DFT results

crystal  system  functional  remark  computed mean energy of the third-lowest majority-spin impurity band in the gap (above the valence band edge) [eV]  computed bottom of the third-lowest majority-spin impurity band in the gap (above the valence band edge) [eV]  computed top of the third-lowest majority-spin impurity band in the gap (above the valence band edge) [eV]  filling of the third-lowest majority-spin impurity band in the gap [%]  share on Tl of the third-lowest majority-spin impurity band in the gap [%]  share on Tl's neighbors of the third-lowest majority-spin impurity band in the gap [%]
hexagonal SiC (4H, P6₃mc) with 1.3×10²¹ Tl atoms/cm³ occupying 2.78% of the C positions  r2SCAN cell dimensions of the dopant-free crystal, periodic neutral dopants, h site 4-fold coordinated by Si, local point group 3m, spin-orbit effects excluded  HSE06 on r2SCAN geometries  not checked against measurements; another form is close in energy, and other methods may prefer it  2.00  1.91  2.23  100  30  25